compound & space group & method & result \\
\hline
CuRhVS4 & Imma & DFT-r2SCAN & bulk modulus K 110 GPa \\
Cr5Rh6Pt & Immm & DFT-r2SCAN & magnitude of the spin contribution to the chromium magnetic moment in the presence of SOC 2.86 μB; magnitude of the spin contribution to the platinum magnetic moment in the presence of SOC 0.16 μB \\
Ba2Rh3O8 & C2/m & DFT-r2SCAN & electric field gradient V_zz at Ba -14.7 ×10²¹ V/m²; EFG asymmetry parameter η at the Ba site 0.65; magnitude of the Ba quadrupole coupling constant 84.1 MHz; highest Ba NQR frequency 44.9 MHz \\
C3H9AlO9 & R-3 & r2SCAN+rVV10 shifted to the HSE06 gap & static refractive index n(0) 1.48; optical permittivity ε_opt 2.18; index of refraction n for 589 nm light 1.49; zero-frequency electronic birefringence Δn(0) 0.001; birefringence (λ = 589 nm) 0.001; Abbe number 66 \\
B3IrU & P63/mmc & DFT-r2SCAN & average volume per atom 11.5 A^3/atom \\
CuGeSe3 & P21/m & r2SCAN+rVV10 & electronic DOS at the Fermi energy 0.27 per eV per atom \\
As2MgO6 & P63/mcm & DFT-r2SCAN & conduction-band effective mass 0.40 m0 \\
BaLaNiTe3 & Cmcm & r2SCAN+rVV10 & conduction-band effective mass 1.60 m0 \\